## ordered Sn0.5Si0.5O2 (Pnc2)
DFT-PBE results
volume: 10 A^3/atom